{"compound": "elementary step Si2H6(ads) + F(ads) → SiH3SiH2(ads) + HF(ads) on tetragonal MoSi2(112) with Si termination", "method": "harmonic transition-state theory on optB88-vdW//rev-vdW-DF2", "remark": "the same calculation in rev-vdW-DF2 missed its lab check on barriers; a lower path, on which other bonds change too, may exist", "log10 of the forward rate constant in site⁻¹ s⁻¹ at 200 °C and unit coverages": -8.1, "log10 of the forward rate constant in site⁻¹ s⁻¹ at 300 °C and unit coverages": -4.6, "log10 of the forward rate constant in site⁻¹ s⁻¹ at 400 °C and unit coverages": -2.1, "common logarithm of the rate constant of the back reaction in s⁻¹ per site, at 300 °C and unit coverages": 3.0}
{"compound": "diamond cubic elemental silicon", "space_group": "Fd-3m, #227", "system": "Ga–Al complex (Ga_Si–Al_Si), S = 1/2 center, net charge -1, symmetry ~C3v", "method": "DD-PBE0 on HSE06 geometries", "total aluminum spin population [electrons]": 0.23, "total gallium spin population [electrons]": 0.25, "total silicon spin population [electrons]": 0.52}
{"compound": "the reaction cyclo[CCH(O)CHCHCH]* → CCHCHCHCHO* on Rh(211)", "method": "RPBE//rev-vdW-DF2", "activation energy (Ea) relative to the adsorbed reactant state [eV]": 0.65}
{"compound": "the gas-phase dissociative electron attachment e⁻ + C2F5CH2OH → CF3CF2CH2 + OH⁻", "system": "parent molecule: 2,2,3,3,3-pentafluoro-1-propanol", "method": "PBE0-D3(BJ)//ωB97X-D3(BJ)", "remark": "not checked against measurements", "reaction threshold energy from thermochemistry at 0 K [eV]": 2.29}
{"compound": "gallium monoarsenide", "space_group": "F-43m, #216", "system": "carbon on a gallium site at an antiphase domain boundary lying on (110), with an in-plane translation away from the ideal structure, q = +1", "method": "r²SCAN (VASP)", "remark": "not checked against measurements; the reference site may not be converged", "E_seg at the site nearest the fault plane, negative for binding [eV]": -0.837}
{"compound": "amorphous InGaZnO4", "system": "O atom (bonded to 3 Ga at 1.88 to 1.94 Å), defect-free, quenched sample 7", "method": "DFT-r2SCAN", "remark": "such values missed their lab check; a learned potential made the glass", "¹⁷O C_Q [MHz]": 6.16, "quadrupolar asymmetry": 0.26}
{"compound": "Al(CH3)2 adsorbed on Ru(10-11)", "method": "optB88-vdW//rev-vdW-DF2", "remark": "the same calculation in rev-vdW-DF2 missed its lab check; some starts fell apart, so it may be short-lived", "ΔEf (vs. Al(s), CH4(g), H2(g)) [eV]": -0.87}
{"compound": "reaction CO* → C* + O* on IrSi(011)", "method": "non-spin-polarized r²SCAN+rVV10//rev-vdW-DF2 in VASP", "remark": "the same calculation in rev-vdW-DF2 missed its lab check; these minima needn't be the lowest", "forward energy barrier measured from the nearest reactant-side minimum along the reaction path [eV]": 2.046, "reverse activation barrier from the local minimum immediately after the transition state [eV]": 0.308}